crystal & symmetry & case & theory & remark & Fermi contact term for ⁶⁹Ga [MHz] & dipolar hyperfine coupling T(⁶⁹Ga) (A∥ = A$_{iso}$ + 2T) [MHz] \\
\hline
wurtzite GaN & P6$_3$mc & Fe atom occupying a Ga lattice site neighboring an interstitial Li atom, charge +1, spin 5/2, about Cs symmetry, nucleus: Ga with 4 N at 1.94 to 1.95 Å, 3.2 Å from the atom with the most spin, mean of 2 alike & HSE06 hybrid DFT & the isotropic part lacks core polarization & 6.29 & 0.97 \\